DFT results

Compound & Symmetry & Method & net magnetization [μB/atom] \\
\hline
U₂Fe₂C₃ & C2/m & r2SCAN & 0.00 \\